[r2SCAN] Zn8TeSe7 in F-43m, (110) surface (remark: on the ZnSe side of (110), nearest to Se and Zn): energy barrier for H2 dissociation from the molecularly adsorbed state (r²SCAN) = 1.28 eV, energy barrier for dissociating gaseous H2 on the surface (r²SCAN) = 1.23 eV, r2SCAN dissociative adsorption energy of H2 (adjacent fragments) = 1.12 eV, DFT-r2SCAN transition-state energy for bond cleavage in H2 = 1.23 eV
[r2SCAN] SrRhGe3 in I4mm, (100) surface (remark: on (100), next to Rh): energy barrier for H2 dissociation from the molecularly adsorbed state (r²SCAN) = 0.11 eV, DFT-r2SCAN transition-state energy for bond cleavage in H2 = -0.26 eV, r2SCAN dissociative adsorption energy of H2 (adjacent fragments) = -0.31 eV
[r2SCAN] CaSr5Si2O10 in C2/c, (1 1 -1) surface plane (remark: on (11−1), next to O and Sr): energy barrier for H2 dissociation from the molecularly adsorbed state (r²SCAN) = 0.30 eV, energy barrier for dissociating gaseous H2 on the surface (r²SCAN) = 0.15 eV, DFT-r2SCAN transition-state energy for bond cleavage in H2 = 0.15 eV
[r2SCAN] Pb2Ba3O3 in P4/nmm, (0 0 1) surface plane (remark: on the BaO side of (001), nearest to Ba and O): energy barrier for H2 dissociation from the molecularly adsorbed state (r²SCAN) = 0.14 eV, energy barrier for dissociating gaseous H2 on the surface (r²SCAN) = 0.05 eV, DFT-r2SCAN transition-state energy for bond cleavage in H2 = 0.05 eV
[r2SCAN] Hf6ScN8 in Fm-3m, (1 0 0) surface plane (remark: on the ScHf2N4 side of (100), next to Hf and N): energy barrier for H2 dissociation from the molecularly adsorbed state (r²SCAN) = 0.29 eV, energy barrier for dissociating gaseous H2 on the surface (r²SCAN) = 0.1 eV, r2SCAN dissociative adsorption energy of H2 (adjacent fragments) = -0.91 eV, DFT-r2SCAN transition-state energy for bond cleavage in H2 = 0.10 eV
[r2SCAN] RhV4S8 in P-1, (1-10) surface (remark: on (1−10), next to Rh): energy barrier for H2 dissociation from the molecularly adsorbed state (r²SCAN) = 0.22 eV, DFT-r2SCAN transition-state energy for bond cleavage in H2 = -0.27 eV, r2SCAN dissociative adsorption energy of H2 (adjacent fragments) = -0.46 eV
[r2SCAN] Y2PbO2 in I4/mmm, (1 0 5) surface plane (remark: on (105), next to Pb and Y): energy barrier for H2 dissociation from the molecularly adsorbed state (r²SCAN) = 0.11 eV, DFT-r2SCAN transition-state energy for bond cleavage in H2 = -0.01 eV
[r2SCAN] Dy2Mg2NiCuBi4 in R3m, (10-116) surface (remark: on the first side of (1 0 −1 16), next to Ni): energy barrier for H2 dissociation from the molecularly adsorbed state (r²SCAN) = 0.03 eV, DFT-r2SCAN transition-state energy for bond cleavage in H2 = -0.63 eV
[r2SCAN] GaCu7Ni4 in P6_3, (0001) surface plane (remark: on the NiCuGa side of (0001), next to Ni): energy barrier for H2 dissociation from the molecularly adsorbed state (r²SCAN) = 0.19 eV, DFT-r2SCAN transition-state energy for bond cleavage in H2 = -0.18 eV
[r2SCAN] CoFeSi2 in P2_1, (1 0 0) surface plane (remark: on (100), next to Co): energy barrier for H2 dissociation from the molecularly adsorbed state (r²SCAN) = 0.13 eV, r2SCAN dissociative adsorption energy of H2 (adjacent fragments) = -0.58 eV, DFT-r2SCAN transition-state energy for bond cleavage in H2 = -0.55 eV
[r2SCAN] Co2SbAs in P-6m2, (10-11) surface plane (remark: on the first side of (10−11), next to Co): energy barrier for H2 dissociation from the molecularly adsorbed state (r²SCAN) = 0.32 eV, r2SCAN dissociative adsorption energy of H2 (adjacent fragments) = -0.40 eV
[r2SCAN] Bi3Ba7O2 in I4/mmm, (0 0 1) surface plane (remark: on the Ba2O side of (001), nearest to Ba and Bi): energy barrier for H2 dissociation from the molecularly adsorbed state (r²SCAN) = 0.38 eV, energy barrier for dissociating gaseous H2 on the surface (r²SCAN) = 0.27 eV, r2SCAN dissociative adsorption energy of H2 (adjacent fragments) = 0.18 eV, DFT-r2SCAN transition-state energy for bond cleavage in H2 = 0.27 eV
[r2SCAN] Rh2Ti3Cl18 in I4122, (001) surface (remark: on (001), next to Cl and Rh): energy barrier for H2 dissociation from the molecularly adsorbed state (r²SCAN) = 0.22 eV, DFT-r2SCAN transition-state energy for bond cleavage in H2 = -0.39 eV, r2SCAN dissociative adsorption energy of H2 (adjacent fragments) = -1.03 eV
[r2SCAN] Ti2GeSi3 in Amm2, (1 1 3) surface plane (remark: on the second side of (113), next to Ti): energy barrier for H2 dissociation from the molecularly adsorbed state (r²SCAN) = 0.43 eV, energy barrier for dissociating gaseous H2 on the surface (r²SCAN) = 0.02 eV, DFT-r2SCAN transition-state energy for bond cleavage in H2 = 0.02 eV
[r2SCAN] In3GeO6 in Cmc2_1, (1 1 0) surface plane (remark: on (110), next to In and O): energy barrier for H2 dissociation from the molecularly adsorbed state (r²SCAN) = 0.74 eV, energy barrier for dissociating gaseous H2 on the surface (r²SCAN) = 0.68 eV, DFT-r2SCAN transition-state energy for bond cleavage in H2 = 0.68 eV
[r2SCAN] ReYBa2O6 in Fm-3m, (1 0 0) surface plane (remark: on the BaO side of (100), nearest to O): energy barrier for H2 dissociation from the molecularly adsorbed state (r²SCAN) = 0.08 eV, DFT-r2SCAN transition-state energy for bond cleavage in H2 = -0.10 eV, r2SCAN dissociative adsorption energy of H2 (adjacent fragments) = -0.24 eV
[r2SCAN] Mg3Y6O2N2Se6F2 in P-1, (-2 1 2) surface plane (remark: on (−212), next to N and Y): energy barrier for H2 dissociation from the molecularly adsorbed state (r²SCAN) = 0.40 eV, energy barrier for dissociating gaseous H2 on the surface (r²SCAN) = 0.25 eV, DFT-r2SCAN transition-state energy for bond cleavage in H2 = 0.25 eV
[r2SCAN] C40 Sn2Hf, (11-21) surface plane (remark: on (11−21), next to Hf): energy barrier for H2 dissociation from the molecularly adsorbed state (r²SCAN) = 0.32 eV, DFT-r2SCAN transition-state energy for bond cleavage in H2 = -0.11 eV, r2SCAN dissociative adsorption energy of H2 (adjacent fragments) = -0.60 eV
[r2SCAN] half-Heusler ScNiSb in F-43m, (100) surface (remark: on (100), next to Ni): energy barrier for H2 dissociation from the molecularly adsorbed state (r²SCAN) = 0.03 eV, DFT-r2SCAN transition-state energy for bond cleavage in H2 = -0.76 eV, r2SCAN dissociative adsorption energy of H2 (adjacent fragments) = -0.81 eV
[r2SCAN] Sr7Nb2O12 in P2/c, (010) surface (remark: on (010), next to O and Sr): energy barrier for H2 dissociation from the molecularly adsorbed state (r²SCAN) = 0.13 eV, DFT-r2SCAN transition-state energy for bond cleavage in H2 = 0.00 eV, r2SCAN dissociative adsorption energy of H2 (adjacent fragments) = -0.47 eV
[r2SCAN] NbGa3 in I4/mmm, (112) surface (remark: on (112), next to Nb): energy barrier for H2 dissociation from the molecularly adsorbed state (r²SCAN) = 0.25 eV, DFT-r2SCAN transition-state energy for bond cleavage in H2 = -0.53 eV, r2SCAN dissociative adsorption energy of H2 (adjacent fragments) = -0.76 eV
[r2SCAN] ZnNiAs in F-43m, (2 1 0) surface plane (remark: on (210), next to Ni): energy barrier for H2 dissociation from the molecularly adsorbed state (r²SCAN) = 0.12 eV, DFT-r2SCAN transition-state energy for bond cleavage in H2 = -0.17 eV
[r2SCAN] Sc8As4S3 in C2/m, (001) surface (remark: on the Sc4As3 side of (001), nearest to Sc): energy barrier for H2 dissociation from the molecularly adsorbed state (r²SCAN) = 0.23 eV, energy barrier for dissociating gaseous H2 on the surface (r²SCAN) = 0.07 eV, r2SCAN dissociative adsorption energy of H2 (adjacent fragments) = -1.11 eV, DFT-r2SCAN transition-state energy for bond cleavage in H2 = 0.07 eV
[r2SCAN] InPd24Cu7S14 in Cm, (0 0 1) surface plane (remark: on the Pd2InS side of (001), next to Pd): energy barrier for H2 dissociation from the molecularly adsorbed state (r²SCAN) = 0.28 eV, DFT-r2SCAN transition-state energy for bond cleavage in H2 = -0.15 eV, r2SCAN dissociative adsorption energy of H2 (adjacent fragments) = -0.44 eV
[r2SCAN] Ga4CuCo3 in R3, (10-11) surface plane (remark: on the CoGa side of (10−11), next to Co): energy barrier for H2 dissociation from the molecularly adsorbed state (r²SCAN) = 0.15 eV, r2SCAN dissociative adsorption energy of H2 (adjacent fragments) = -0.44 eV, DFT-r2SCAN transition-state energy for bond cleavage in H2 = -0.40 eV
[r2SCAN] AlLa3Br3 in I4_132, (1 1 0) surface plane (remark: on (110), nearest to Al and La): energy barrier for H2 dissociation from the molecularly adsorbed state (r²SCAN) = 0.08 eV, DFT-r2SCAN transition-state energy for bond cleavage in H2 = -0.14 eV
[r2SCAN] Pd3As in P42/n, (100) surface (remark: on (100), next to Pd): energy barrier for H2 dissociation from the molecularly adsorbed state (r²SCAN) = 0.26 eV, r2SCAN dissociative adsorption energy of H2 (adjacent fragments) = -0.72 eV, DFT-r2SCAN transition-state energy for bond cleavage in H2 = -0.22 eV
[r2SCAN] Rh5CuIn6 in P-3m1, (11-20) surface (remark: on (11−20), next to Rh): energy barrier for H2 dissociation from the molecularly adsorbed state (r²SCAN) = 0.02 eV, DFT-r2SCAN transition-state energy for bond cleavage in H2 = -0.45 eV, r2SCAN dissociative adsorption energy of H2 (adjacent fragments) = -0.51 eV
[r2SCAN] MgTi3N4 in Cmmm, (201) surface (remark: on (201), next to N and Ti): energy barrier for H2 dissociation from the molecularly adsorbed state (r²SCAN) = 0.69 eV, energy barrier for dissociating gaseous H2 on the surface (r²SCAN) = 0.62 eV, r2SCAN dissociative adsorption energy of H2 (adjacent fragments) = 0.39 eV, DFT-r2SCAN transition-state energy for bond cleavage in H2 = 0.62 eV
[r2SCAN] Cu14Ni15TiH16 in P4, (0 0 1) surface plane (remark: on the second side of (001), next to Ni): energy barrier for H2 dissociation from the molecularly adsorbed state (r²SCAN) = 0.51 eV, energy barrier for dissociating gaseous H2 on the surface (r²SCAN) = 0.27 eV, r2SCAN dissociative adsorption energy of H2 (adjacent fragments) = 0.22 eV, DFT-r2SCAN transition-state energy for bond cleavage in H2 = 0.27 eV
[r2SCAN] SnPtZr in F-43m, (1 1 0) surface plane (remark: on (110), next to Zr): energy barrier for H2 dissociation from the molecularly adsorbed state (r²SCAN) = 0.04 eV, DFT-r2SCAN transition-state energy for bond cleavage in H2 = -0.55 eV
[r2SCAN] AlInRh2 in Fm-3m, (1 1 0) surface plane (remark: on (110), next to Rh): energy barrier for H2 dissociation from the molecularly adsorbed state (r²SCAN) = 0.00 eV, DFT-r2SCAN transition-state energy for bond cleavage in H2 = -0.59 eV, r2SCAN dissociative adsorption energy of H2 (adjacent fragments) = -0.76 eV